formula & symmetry & functional & density of electronic states g(E) within roughly 0.4 eV on either side of the Fermi level [states/eV per atom] \\
\hline
Al & I4/mmm, #139 & TM & 0.394 \\